Simulation summary

[CAM-B3LYP] LaScAs2Te2 (Pmn21) (remark: doubtful: it includes the strain energy of another functional's geometry): energy of mixing from ScAsTe and LaAsTe in the Pnma structure = 16.15 meV/atom
[HSE06] La₃ScAs₄Te₄ (Pm): energy of mixing from ScAsTe and LaAsTe in the Pnma structure = 19.79 meV/atom